r2SCAN meta-GGA predicts that MoPuPaO6 (P-31c, no. 163) has a site-resolved magnetic moment (Pa) of 0.14 μB, a site-resolved magnetic moment (Pu) of 4.02 μB and a site-resolved magnetic moment (Mo) of 1.33 μB.

r2SCAN meta-GGA predicts that zirconolite (Ti2ZrCaO7) (C2/c, no. 15) has a V/N of 11.6 Å3/atom.

r2SCAN meta-GGA gives Mn12Ge5 (R32) a formation energy from the elements of -0.14 eV atom⁻¹.

r2SCAN+rVV10 predicts that BaAgTeF (P4/nmm) has an electron effective mass m* of 0.33 m₀.

r2SCAN+rVV10 predicts that VCuSrTe3 (P21/m, no. 11) has a total DOS at the Fermi energy calculated with SOC of 0.55 per eV per atom.

r2SCAN meta-GGA gives Tl5Nd3 (Cmcm, no. 63) a V/N of 28.5 Å3/atom.

r2SCAN meta-GGA predicts that TiNbPd2 (P4/mmm) has an imaginary part of the dielectric constant due to interband transitions at 3 eV of 14 and an imaginary part of the dielectric constant due to interband transitions at 5 eV of 10.

r2SCAN meta-GGA gives Ru2TbP2 (I4/mmm, no. 139) a Tb 5d PDOS per atom integrated over occupied states of 2.2, a mean energy of the filled terbium 5d states measured from the Fermi level of -3.38 eV, a Ru 4d PDOS per atom integrated over occupied states of 7.4, a mean energy of the filled ruthenium 4d states measured from the Fermi level of -3.28 eV, a P 3p PDOS per atom integrated over occupied states of 3.4 and a mean energy of the filled phosphorus 3p states measured from the Fermi level of -5.53 eV.

r2SCAN meta-GGA gives La3Ni2In4 (C2/m) an average partial charge on lanthanum by Bader partitioning of 1.38 e, an average partial charge on nickel by Bader partitioning of -0.84 e and an average partial charge on indium by Bader partitioning of -0.62 e.

r2SCAN meta-GGA gives BiAu4Sb (Amm2, no. 38) an Au 5d PDOS per atom integrated over occupied states of 9.7, a mean energy of the filled gold 5d states measured from the Fermi level of -4.38 eV, a Bi 6s PDOS per atom integrated over occupied states of 1.9, a mean energy of the filled bismuth 6s states measured from the Fermi level of -10.99 eV, a Bi 6p PDOS per atom integrated over occupied states of 3.3 and a mean energy of the filled bismuth 6p states measured from the Fermi level of -3.41 eV.

r2SCAN+rVV10 gives SnSrSb (P4/nmm, no. 129) a N(EF) of 0.32 per eV per atom.

r2SCAN meta-GGA predicts that VAgS2 (C2/m, no. 12) has a hole effective mass along the a axis of 0.76 m₀, a hole mass along the b-axis of 1.5 m₀ and a hole effective mass mh* normal to the (001) plane of 9.0 m₀.